m-HfO2, lithium interstitial next to nitrogen at the oxygen position
functional: PBE0
remark: N_O–Li_i(+5) may not be converged
transition level ε(5+/3+) measured from the VBM: 1.70 eV

Zr3O3N2 in Cmcm, no. 63, chlorine at the oxygen position, 8f position, fractional coordinates 0, 0.04, 0.12, synthesis conditions most favouring the defect
functional: r²SCAN with HSE06 band edges
E_form at the VBM (q = +1): -1.11 eV
E_form at the VBM (q = 0): 2.32 eV
E_form at the VBM (q = -1): 6.00 eV

Cu2BeSiTe4 in I-42m, N on Te's site
functional: r²SCAN+rVV10 with HSE06 band edges
transition level ε(0/-) measured from the VBM: 0.04 eV
transition level ε(0/-) measured down from the CBM: 0.78 eV

Mg2Rh5GaB2 in P4/mbm, neutral Mg vacancy, Mg-rich
functional: r2SCAN
formation energy without structural relaxation: 3.10 eV
Δμ_tot: 0.0 Bohr magnetons

Cu2EuKTe4 in P4mm, no. 99, (001) face, terminated by 2 Te, with Eu beneath
functional: r²SCAN+rVV10
vacuum work function: 5.1 eV

CaMg3(CO3)4 in R32, (11-23) surface, ending in half a plane of O over half a plane of C, Ca, half a plane of O, O, O, half a plane of Mg, C, 2 O, 2 O (out of 3 O) and Mg, from the bulk band edges
functional: HSE06
conduction band minimum below the vacuum level: 0.9 eV

MnHfSb2 in P-3m1, no. 164, isolated W impurity
functional: r2SCAN
remark: it replaces Mn; with a chemical potential of -0.35 eV for the replaced atom
solution energy relative to the elemental solute: 1.68 eV

wurtzite ZnO in P63mc, Ag on Zn's site next to Ga on Zn's site
functional: HSE06
transition level ε(+/0) measured from the VBM: 0.77 eV
transition level ε(+/0) measured down from the CBM: 1.76 eV